Task: estimate the GGA-PBEsol result for the (010) surface of CsOsNO3 in Pnma (3.6 Å film).
Answer: IP 6.76 eV

Q: What does DFT-LDA give for monoclinic In3SbS6 (010) in P2_1/m (3.8 Å film)?
A: The IP is 5.97 eV.

Q: What does r2SCAN+rVV10 give for a free-standing 2D crystal of rhombohedral MgSnGe2O6 in R3 (2 layers) (remark: doubtful)?
A: The IP is 6.21 eV.

Task: estimate the r2SCAN+D3(BJ) result for the (001) surface of AgAs2 in P21/c (15.4 Å film).
Answer: IP 4.90 eV

Task: estimate the DFT-LDA result for tetragonal lithium cyanamide (100) in I4/mmm (5.5 Å film).
Answer: IP 5.10 eV

Q: What does HSE give for trigonal GaAl2N2P (11-20) in P3m1 (10.0 Å film)?
A: The IP is 4.90 eV.

Task: estimate the r²SCAN result for tetragonal ordered In0.25Ga0.75N (100) in I-42m (4.6 Å film).
Answer: IP 4.89 eV

Q: What does r²SCAN give for monoclinic CaYCuTe3 (010) in P2_1/m (8.4 Å film)?
A: The IP is 4.95 eV.

Task: estimate the r²SCAN result for the (10-11) surface of In2Te3 in R-3c (9.2 Å film).
Answer: IP 5.61 eV

Q: What does LAK give for a free-standing 2D crystal of monoclinic ordered W0.5Mo0.5O3 in Pm (1 layer) (remark: doubtful)?
A: The IP is 9.18 eV.

Task: estimate the GGA-PBEsol result for monoclinic Rb2WF4Cl2 (010) in C2/m (6.2 Å film).
Answer: IP 2.39 eV

Task: estimate the r²SCAN result for tetragonal ordered In0.2Ga0.8P0.4As0.6 (100) in I-4m2 (6.0 Å film).
Answer: IP 5.24 eV